DFT results

When the band of the O-C stretch of CH3 bonded to O (the 2nd highest in wavenumber of 3 such; one mode per cell) at the reacting site before the step O-Hf(OMe)3* + H2S → O-Hf(OMe)2(SH)* + MeOH (earlier: Hf(OMe)4 monomer binds at O-H and loses OMe as MeOH) on (101)-oriented alpha-cristobalite SiO$_2$ with 4.9 Q3 Si-OH surface sites per nm² (cell area 1.6 nm²) is calculated with PBEsol, the bond length averaged over the stretching bonds is 1.413 angstrom.